NdCoAsO(101) surface (space group P4/nmm), 3.5 Å film by PBEsol+SOC → surface energy 1.13 J/m2
TiCoNi₂Si₂(100) surface (space group P2₁/m), 11.4 Å film by HSE06 (remark: doubtful: it includes the strain energy of another functional's geometry) → surface energy 1.99 J/m2